Task: estimate the PBEsol+DMFT result for a neutral Ni vacancy in Cu2NiSnO4 (P2/m, monoclinic) (32-atom cell).
Answer: maximum long-time d-shell magnetic moment in the paramagnetic phase 1.871 Bohr magnetons and max. d-shell μ_inst 1.907 Bohr magnetons

Task: estimate the PBEsol+DMFT result for FeIr2Zn (P4/mmm, tetragonal).
Answer: maximum long-time d-shell magnetic moment in the paramagnetic phase 1.352 Bohr magnetons and max. d-shell μ_inst 2.172 Bohr magnetons

Q: What does PBEsol+DMFT give for SrCuO6I (P312, trigonal)?
A: The maximum long-time d-shell magnetic moment in the paramagnetic phase is 1.578 Bohr magnetons and the max. d-shell μ_inst is 1.669 Bohr magnetons.

Task: estimate the PBEsol+DMFT result for PtCoGa (P-1).
Answer: maximum long-time d-shell magnetic moment in the paramagnetic phase 1.277 Bohr magnetons, max. d-shell μ_inst 1.723 Bohr magnetons and QP mass enhancement 3.275

Task: estimate the PBEsol+DMFT result for Co3Ga (Pm-3m).
Answer: maximum long-time d-shell magnetic moment in the paramagnetic phase 0.697 Bohr magnetons, max. d-shell μ_inst 1.549 Bohr magnetons and QP mass enhancement 2.292

Task: estimate the PBEsol+DMFT result for a neutral Ga-on-La antisite in La3MnGaSe7 (P63) (24-atom cell) (remark: not the ground state).
Answer: maximum long-time d-shell magnetic moment in the paramagnetic phase 4.397 Bohr magnetons and max. d-shell μ_inst 4.470 Bohr magnetons

Task: estimate the PBEsol+DMFT result for Ru substituting for Fe (site 1 of 6) in Fe6Pt2PdNi (P4mm) (16.7% Ru).
Answer: maximum long-time d-shell magnetic moment in the paramagnetic phase 2.551 Bohr magnetons and max. d-shell μ_inst 2.775 Bohr magnetons

Task: estimate the PBEsol+DMFT result for monoclinic La2MnNiO6(010) surface (5.4 Å film).
Answer: maximum long-time d-shell magnetic moment in the paramagnetic phase 2.903 Bohr magnetons and max. d-shell μ_inst 3.110 Bohr magnetons

Q: What does PBEsol+DMFT give for CoPt2 (I4/mmm, tetragonal)?
A: The maximum long-time d-shell magnetic moment in the paramagnetic phase is 1.432 Bohr magnetons, the max. d-shell μ_inst is 1.849 Bohr magnetons and the QP mass enhancement is 2.700.

Task: estimate the PBEsol+DMFT result for a neutral Bi vacancy (site 1 of 2) in LiRuBi2O6 (R3, rhombohedral) (30-atom cell) (remark: not the ground state).
Answer: maximum long-time d-shell magnetic moment in the paramagnetic phase 1.443 Bohr magnetons and max. d-shell μ_inst 2.099 Bohr magnetons

Task: estimate the PBEsol+DMFT result for Co3PdNi2(110) surface (P4/mmm, tetragonal) (5.3 Å film).
Answer: maximum long-time d-shell magnetic moment in the paramagnetic phase 1.825 Bohr magnetons and max. d-shell μ_inst 1.946 Bohr magnetons

Task: estimate the PBEsol+DMFT result for a neutral N vacancy (site 1 of 2) in Sr3VN3 (Cmcm, orthorhombic) (28-atom cell).
Answer: maximum long-time d-shell magnetic moment in the paramagnetic phase 1.342 Bohr magnetons and max. d-shell μ_inst 2.064 Bohr magnetons

Q: What does PBEsol+DMFT give for PdCrO4 (I41md, tetragonal)?
A: The maximum long-time d-shell magnetic moment in the paramagnetic phase is 1.915 Bohr magnetons and the max. d-shell μ_inst is 2.350 Bohr magnetons.

Task: estimate the PBEsol+DMFT result for a neutral W vacancy (site 3 of 3) in VW3Se8 (Pmm2, orthorhombic) (24-atom cell).
Answer: maximum long-time d-shell magnetic moment in the paramagnetic phase 0.421 Bohr magnetons and max. d-shell μ_inst 1.868 Bohr magnetons

Q: What does PBEsol+DMFT give for TiVAs(100) surface (P4/nmm, tetragonal) (5.3 Å film)?
A: The maximum long-time d-shell magnetic moment in the paramagnetic phase is 0.746 Bohr magnetons, the max. d-shell μ_inst is 2.118 Bohr magnetons and the QP mass enhancement is 1.439.

Task: estimate the PBEsol+DMFT result for HfFe6Ga6 (Immm, orthorhombic).
Answer: maximum long-time d-shell magnetic moment in the paramagnetic phase 1.484 Bohr magnetons and max. d-shell μ_inst 2.180 Bohr magnetons

Q: What does PBEsol+DMFT give for IrNi2 (I4/mmm, tetragonal)?
A: The maximum long-time d-shell magnetic moment in the paramagnetic phase is 0.185 Bohr magnetons, the max. d-shell μ_inst is 1.060 Bohr magnetons and the QP mass enhancement is 1.477.

Task: estimate the PBEsol+DMFT result for SrLaNiO4 (Cmcm, orthorhombic).
Answer: maximum long-time d-shell magnetic moment in the paramagnetic phase 0.535 Bohr magnetons and max. d-shell μ_inst 1.347 Bohr magnetons

Q: What does PBEsol+DMFT give for ZrNi6Ge6 (P-31m, trigonal)?
A: The maximum long-time d-shell magnetic moment in the paramagnetic phase is 0.066 Bohr magnetons and the max. d-shell μ_inst is 0.985 Bohr magnetons.

Task: estimate the PBEsol+DMFT result for the (100) surface of PrFeSi (P4/nmm) (4.0 Å film).
Answer: maximum long-time d-shell magnetic moment in the paramagnetic phase 0.569 Bohr magnetons, max. d-shell μ_inst 1.735 Bohr magnetons and QP mass enhancement 1.551

Task: estimate the PBEsol+DMFT result for Co2Pt7 (Fmmm, orthorhombic).
Answer: maximum long-time d-shell magnetic moment in the paramagnetic phase 1.678 Bohr magnetons, max. d-shell μ_inst 1.961 Bohr magnetons and QP mass enhancement 2.744

Task: estimate the PBEsol+DMFT result for Hf3Zr3FeSe2 (P31m, trigonal).
Answer: maximum long-time d-shell magnetic moment in the paramagnetic phase 0.225 Bohr magnetons, max. d-shell μ_inst 1.764 Bohr magnetons and QP mass enhancement 1.077

Task: estimate the PBEsol+DMFT result for a (100) film of SrMnRhGe2 (about 8 Å thick).
Answer: maximum long-time d-shell magnetic moment in the paramagnetic phase 3.436 Bohr magnetons and max. d-shell μ_inst 3.587 Bohr magnetons

Task: estimate the PBEsol+DMFT result for TiRuAl2 (F-43m, cubic).
Answer: maximum long-time d-shell magnetic moment in the paramagnetic phase 0.040 Bohr magnetons and max. d-shell μ_inst 1.614 Bohr magnetons